Calculated properties

## WZ aluminum arsenide
PET-OMAD-S (machine-learned potential) results
energy of formation: -0.43 eV/atom
expt.: AlAs (F-43m): formation enthalpy -27.8 kcal/mol (298 K)

## BaSrAsI (R3m)
DFT (PBE) results
remark: doubtful
hole mass (harmonic mean over directions): 0.711 m_e